Computed values

r2SCAN meta-GGA gives the bcc Mo Σ13 (510)[001] symmetric tilt grain boundary containing Ta (Mo-site substitution, d = 1.6 Å from the GB plane, GB area per solute 0.76 nm²) (remark: this method missed its lab check) a segregation energy relative to a substitutional site in bulk Mo (negative = favorable segregation) of 0.04 eV. RPBE gives Sn at the Mo(110)/TiN(111) coincidence interface with Ti-terminated TiN (1 solute per 0.98 nm², 14:13 surface unit cell match, twist angle 0.8°, TiN strain 0.2% and -2.7%) (remark: not checked against measurements; an idealized interface, with no sites tried inside the TiN) an energy change on moving the solute from a substitutional site in bulk Mo to the most stable segregation site of -0.71 eV.